Relaxed structures from a DFT study of one impact of a neutral 5 eV O atom on a rearranged form of bare β-Si3N4(0001); incident along the normal, aimed at a point 0.1 Å from the highest Si atom, on a line that passes 0.10 Å from Si 0.6 Å below the top and 1.66 Å from N at the top

They can include metastable forms, forms that only their symmetry keeps from distorting, and reference structures, such as a clean host or a free molecule. Many lattices were held, and may come from another functional. Learned potentials proposed many of the starting structures, and made any amorphous part.

A slab after an impact (18 H, 60 N, 1 O and 45 Si atoms), relaxed in r2SCAN with the first 60 atoms held:
124
Lattice="-6.5791 11.3953 0 -13.1581 0 0 0 0 21.5" pbc="T T F"
H -2.251 0.976 2
H -6.299 1.361 2
H -11.187 1.461 2
H -8.83 4.775 2
H -12.878 5.159 2
H -4.608 5.26 2
H -15.409 8.573 2
H -6.299 8.957 2
H -11.187 9.058 2
H -8.612 1.866 2.36
H -13.816 2.727 2.36
H -3.89 3.005 2.359
H -15.191 5.664 2.36
H -7.236 6.525 2.36
H -10.469 6.803 2.359
H -8.612 9.463 2.36
H -13.816 10.323 2.36
H -17.048 10.602 2.359
N -4.386 0 3.197
Si -2.672 0.212 3.197
Si -5.427 1.379 3.197
Si -11.638 2.207 3.197
N -13.362 2.392 3.197
N -8.549 2.426 3.197
N -4.406 2.779 3.197
N -10.965 3.798 3.197
Si -9.251 4.011 3.197
Si -12.006 5.177 3.197
Si -5.059 6.006 3.197
N -15.128 6.225 3.197
N -6.782 6.191 3.197
N -10.985 6.577 3.197
N -4.386 7.597 3.197
Si -15.83 7.809 3.197
Si -5.427 8.975 3.197
Si -11.638 9.804 3.197
N -13.362 9.989 3.197
N -8.549 10.023 3.197
N -17.564 10.375 3.197
N -8.772 0 4.649
N -2.173 1.02 4.649
N -11.188 1.372 4.649
N -6.376 1.406 4.649
Si -8.099 1.591 4.649
Si -14.31 2.42 4.649
Si -3.908 3.586 4.649
N -2.193 3.799 4.649
N -8.752 4.818 4.649
N -12.955 5.205 4.649
N -4.609 5.171 4.649
Si -14.678 5.389 4.649
Si -7.731 6.218 4.649
Si -10.487 7.384 4.649
N -8.772 7.597 4.649
N -15.331 8.617 4.649
N -11.188 8.969 4.649
N -6.376 9.003 4.649
Si -8.099 9.188 4.649
Si -14.31 10.017 4.649
Si -17.066 11.183 4.649
Si -2.657 0.2 6.068
Si -5.343 1.297 6.061
Si -11.711 2.179 6.117
N -13.404 2.48 6.103
N -4.378 2.751 6.085
N -10.925 3.711 6.091
Si -9.241 4.017 6.107
Si -11.93 5.11 6.057
Si -5.127 5.977 6.108
N -15.042 6.251 6.129
N -6.832 6.263 6.112
N -10.942 6.551 6.1
N -4.359 7.514 6.084
Si -15.835 7.813 6.063
Si -5.353 8.92 6.07
Si -11.713 9.765 6.119
N -13.404 10.086 6.107
N -17.538 10.368 6.104
N -10.919 11.291 6.086
N -8.41 2.46 6.158
N -8.417 10.041 6.15
N -2.4 1.301 7.325
N -15.555 8.903 7.322
N -8.994 5.079 7.44
N -11.545 1.208 7.512
Si -3.845 3.642 7.541
N -12.825 4.942 7.545
N -4.896 5 7.486
N -11.541 8.785 7.512
N -6.139 1.111 7.623
Si -14.354 2.522 7.566
Si -14.463 5.531 7.614
Si -7.768 6.333 7.577
Si -10.462 7.436 7.585
N -6.16 8.718 7.628
Si -14.362 10.127 7.569
Si -17.034 11.278 7.579
Si -7.801 1.73 7.65
Si -7.827 9.318 7.653
N -8.729 0.211 7.797
N -15.314 3.987 7.778
N -8.737 7.788 7.805
Si -12.736 0.406 8.611
Si -6.055 4.208 8.579
Si -12.744 7.998 8.604
N -7.54 3.066 8.726
N -14.235 6.851 8.719
N -7.635 10.656 8.731
Si -4.879 1.38 8.832
Si -18.064 8.995 8.845
Si -2.168 0.594 8.899
Si -11.746 5.197 8.865
Si -15.336 8.196 8.894
N -13.818 1.703 9.04
N -4.76 3.07 8.95
Si -8.521 4.45 8.986
N -7.095 5.536 9.015
N -11.417 6.861 8.97
N -13.819 9.3 9.04
N -17.976 10.684 8.975
N -3.729 0.454 9.512
N -10.827 3.961 9.48
N -16.897 8.074 9.507
O -9.636 4.587 10.167
